Computed values

When SrSnS3 (Pnma) is calculated with PET-OMAD-S (machine-learned potential), the volume is 23.3 Å³/atom. We ran DFT (LDA) on trigonal HfLi2I6 (P-31m) and found that its elastic constant C13 is 8.01 GPa, its elastic constant C33 is 33.24 GPa, its elastic constant C44 is 8.59 GPa and its Poisson's ratio (Hill average) is 0.244. We ran PET-OMAD-S (machine-learned potential) on rhombohedral Zn2Be2MgTe5 (R3m) and found that its volume is 26.6 Å³/atom. When SrCaCl2 (R-3m) is calculated with rSCAN, the density of states within about 0.2 eV of the Fermi level is 0.377 states/eV per atom and the mean Fermi velocity is 2.584 10⁵ m/s.